r2SCAN+rVV10 run on Na2(ClO4)2·H2O [#15] finished: energy of formation = -0.8 eV per atom
DFT-PBEsol run on Li2CaHfO4 [I-4m2] finished: energy of formation = -2.8 eV per atom
DFT-HSE06 run on Sr24P13N35 [#8] finished: energy of formation = -1.0 eV per atom
r2SCAN+U run on zinc cobalt oxide ZnCo4O5 [#119] finished: energy of formation = -1.3 eV per atom
HSE06+D3 run on BiNa4O4Cl [#12] finished: energy of formation = -1.5 eV per atom
DFT-r2SCAN run on Si2ON2 [#62] finished: energy of formation = -1.8 eV per atom [lab value: Si2ON2 (sinoite, Cmc21): formation enthalpy = -887.5 kJ/mol (298.15 K)]
DFT-r2SCAN run on WCo7P2 [I4/mmm] finished: energy of formation = -0.2 eV per atom
HSE06+D3 run on Pt6S5Br2 [#119] finished: energy of formation = -0.5 eV per atom
r2SCAN+rVV10 run on CuGe2O6H [#31] finished: energy of formation = -1.4 eV per atom
r2SCAN+rVV10 run on La2SeF4 [R-3m] finished: energy of formation = -4.1 eV per atom
r2SCAN+U run on lithium iron oxide Li6Fe3O10 [#5] finished: energy of formation = -1.7 eV per atom
DFT-PBE run on scandium palladium antimonide Sc4Pd3Sb4 [#215] finished: energy of formation = -1.0 eV per atom
r2SCAN+rVV10 run on MgAuScS3 [R3m] finished: energy of formation = -1.4 eV per atom
DFT-r2SCAN run on Li2SiO3 [#36] finished: energy of formation = -2.7 eV per atom [lab value: formation enthalpy = -1648.1 kJ/mol (298 K)]
DFT-r2SCAN run on lead hafnium oxide PbHfO3 [#161] finished: energy of formation = -2.8 eV per atom
r2SCAN+rVV10 run on holmium lutetium scandium sulfide Ho2LuScS6 [#146] finished: energy of formation = -2.3 eV per atom
DFT-r2SCAN run on Na-Pd-In compound NaPdIn [#129] finished: energy of formation = -0.4 eV per atom
DFT-r2SCAN run on scandium nickel silicide Sc2Ni2Si [#43] finished: energy of formation = -0.7 eV per atom
r2SCAN+U run on strontium cobalt oxide SrCo3O6 [#8] finished: energy of formation = -1.6 eV per atom
DFT-PBE run on cesium sodium gold phosphide CsNaAuP [#63] finished: energy of formation = -0.5 eV per atom
DFT-r2SCAN run on W-Ir compound WIr2 [#62] finished: energy of formation = -0.4 eV per atom
DFT-r2SCAN run on Lu2AsO2 [Ibam] finished: energy of formation = -2.9 eV per atom
DFT-PBE run on Fe-Co-Rh compound Fe2CoRh [#216] finished: energy of formation = 0.0 eV per atom
DFT-HSE06 run on rubidium manganese arsenide RbMnAs [#129] finished: energy of formation = -0.6 eV per atom